| formula | symmetry | case | theory | remark | direction-averaged hole mass m$_{h}$ (harmonic mean) [m₀] |
|---|---|---|---|---|---|
| rhombohedral ScAl$_{3}$O$_{6}$ | R-3 | - | DFT (LDA) | doubtful | 1.620 |
| cubic SrSnO$_{3}$ | - | - | AM05 | - | 0.987 |
| tetragonal TaSbO$_{5}$ | I4mm | pressure: 7.5 GPa | DFT-r2SCAN | doubtful | 1.432 |
| trigonal MgZn$_{3}$O$_{4}$ | P3m1 | -2.4% isotropic strain within the (0001) plane | PBE+D3(BJ) | - | 0.705 |